In-Ga-Zn oxide (amorphous, 10:1:1 metal atomic ratio), O atom (neighbours Zn at 1.94 Å (which has 4 O), In at 2.15 Å (4 O), In at 2.21 Å (5 O), In at 2.30 Å (5 O); 2.46 Å from the defect) at an O vacancy holding two H (charge 0; as two H on metals; the missing O was bonded to 3 In; nearest metals In at 1.7 Å, In at 2.3 Å, In at 2.3 Å, In at 3.1 Å and In at 3.6 Å) | HSE06 ΔSCF on r2SCAN geometries (remark: not checked against measurements; a learned potential made the glass) | core-electron binding energy shift ΔCEBE of O 1s from the O mean in the defect-free film: 0.38 eV
In-Ga-Zn oxide (amorphous, 2:1:1 metal atomic ratio), O atom (neighbours Zn at 1.95 Å (which has 4 O), In at 2.03 Å (6 O), In at 2.06 Å (5 O); 2.58 Å from the defect) at interstitial H (charge -1; as H on metal; nearest metals Ga at 1.6 Å, In at 2.1 Å, Ga at 2.9 Å, Ga at 3.3 Å and Ga at 3.7 Å) | HSE06 ΔSCF on r2SCAN geometries (remark: not checked against measurements; a learned potential made the glass; usually not the lowest form at this charge; includes a lasting rearrangement of the glass; without the cell's charged background, about 0.2 eV higher per unit of positive charge) | core-electron binding energy shift ΔCEBE of O 1s from the O mean in the defect-free film: -0.55 eV
hydroxylated (-111) surface of monoclinic HfO2 with 2.3 terminal and 2.3 bridging OH groups per nm², O atom (in C8H8O2Ru; bonded to C) of the adsorbed product of the step Ru(chd)(CO)3 → Ru(chd)(CO)2* + CO (chd = 1,3-cyclohexadiene), adsorbate coverage of 0.76 per nm² | PBEsol ΔSCF on r2SCAN+rVV10 geometries (remark: not checked against measurements; the product may have lower forms) | core-level O 1s binding-energy shift (relative to O bonded to C in gaseous Ru(chd)(CO)3): -1.10 eV
amorphous SiO2 with 4.1 Si-CH3 groups/nm², O atom (in a molecule with no bond to the surface; bonded to H and P; donating an H bond to O; one of 2 alike) of intact adsorbed BuPO3H2, adsorbate coverage of 0.69 per nm² | r2SCAN ΔSCF on r2SCAN+rVV10 geometries (remark: not checked against measurements; one small patch, and a learned potential made the glass) | core-level O 1s binding-energy shift (relative to O bonded to H and P in gaseous BuPO3H2): -1.66 eV | initial-state part of the O 1s shift (relative to O bonded to H and P in gaseous BuPO3H2): -0.67 eV | final-state (screening) part of the O 1s shift (relative to O bonded to H and P in gaseous BuPO3H2): -0.99 eV